DFT results

With r2SCAN, we obtain for HfZrC in R3m (in the HfTiC lattice) an ab-plane electron-phonon resistivity at 300 K of 16.52 uOhm cm, a phonon-limited electrical resistivity ρc at 300 K of 22.81 uOhm cm, an electron-phonon interaction constant lambda of 0.308 and an average distance an electron travels between collisions at 300 K of 8.462 nm.

Calculations on TiTaN₂ in P6̄m2 with PBE yield a N(E) within ~0.2 eV of EF of 0.460 states/eV per atom and a ⟨vF⟩ of 3.737 10⁵ m/s.